Computed values

r2SCAN gives monoclinic K3NpO4 [P2/c, #13] an electron effective mass me* at 2° from c of 14 m₀.
r2SCAN predicts that tetragonal FrAcF4 [P4/mmm, #123] has an effective mass of electrons in the (001) plane of 0.42 m₀ and an effective mass of electrons along the crystallographic c axis of 0.68 m₀.
r2SCAN gives monoclinic ZnSbBO5 [C2/c, #15] a CB effective mass me* at 9° from the a* direction of 0.38 m₀, an electron effective mass along b of 0.39 m₀ and an electron effective mass me* at 9° from c of 0.45 m₀.
r²SCAN+rVV10 gives triclinic (CNS3Br)(AsF6) [P-1, #2] an electron effective mass at 2° from the a axis of 4.4 m₀ and an electron effective mass along an axis tilted 13 degrees from [1−1−1] of 37 m₀.